Computed values

[r2SCAN] In3 La3 Pd1 Rh2 [P-62m]: energy of formation = -0.84 eV per atom
[r2SCAN+rVV10] Fe1 I12 La6 Na1 [R-3]: energy of formation = -1.49 eV per atom
[r2SCAN] Ag3 Pd1 Sr1 [P2_1/m]: energy of formation = -0.25 eV per atom
[r2SCAN] Au1 Ga1 Ti2 [Cmmm]: energy of formation = -0.49 eV per atom
[r2SCAN+rVV10] Ge1 I1 Sb1 Se2 [C2/m]: energy of formation = -0.26 eV per atom
[r2SCAN] Ba4Mg3Ga2 [C2/m]: energy of formation = -0.21 eV per atom
[r2SCAN] Cr2 Mo1 W1 [P4/mmm]: energy of formation = 0.16 eV per atom
[r2SCAN] SrPt2Zn3 [P6/mmm]: energy of formation = -0.69 eV per atom
[r2SCAN+rVV10] Br6 Pu1 Rb1 Sr1 [P-31c]: energy of formation = -2.08 eV per atom
[r2SCAN+rVV10] Ag2PdBr8 [C2/m]: energy of formation = -0.23 eV per atom
[r2SCAN] Ag4 In3 [I4/mmm]: energy of formation = -0.01 eV per atom
[r2SCAN+U] O12 Pu1 Rb2 U3 [R-3m]: energy of formation = -3.07 eV per atom
[r2SCAN] Mg4 N8 Ta3 Zn1 [R-3m]: energy of formation = -1.14 eV per atom
[r2SCAN+rVV10] As1 Cl6 Rb3 [P2_1/c]: energy of formation = -1.73 eV per atom
[r2SCAN] Cu9ZnGa2 [P4/mmm]: energy of formation = -0.09 eV per atom
[r2SCAN] Ag2 Pt1 Sc8 [C2/m]: energy of formation = -0.36 eV per atom